Calculated properties

1. Ti2Zr2SiGe (space group Amm2), 1 + 1 superlattice: PET-OMAD-S (machine-learned potential) bulk modulus 119 GPa